Calculated properties

LDA gives the neutral O vacancy (next to 2 Nb) in tetragonal K2TaNbO6 in P4/mmm (30-atom cell, from the pure elements) an E_form of 5.71 eV.